Calculated properties

Within ωB97M-V without VV10//ωB97X-D3(BJ), gaseous Co(CO)(NO)(PH3) (name: carbonyl(nitrosyl)(phosphine)cobalt) (remark: not checked against measurements; spin-contaminated) is found to have a mean static electronic polarizability of 13.7 Å³.

CH3CH2CH2N(CH3)CH3 on Ni/Si-terminated NiSi(111) was studied in detailed balance with unit sticking on optB88-vdW//rev-vdW-DF2 (remark: the same calculation in rev-vdW-DF2 missed its lab check on binding energies), where its log10 of the desorption rate constant in s⁻¹ (200 °C) equals 3.2, its log10 of the desorption rate constant in s⁻¹ (300 °C) equals 5.7 and its log10 of the desorption rate constant in s⁻¹ (400 °C) equals 7.5.